Calculated properties

| formula | symmetry | method | V/N [Å3/atom] |
|---|---|---|---|
| vacancy-ordered double perovskite Cs2HfBr6 | Fm-3m | DFT-r2SCAN | 36.7 |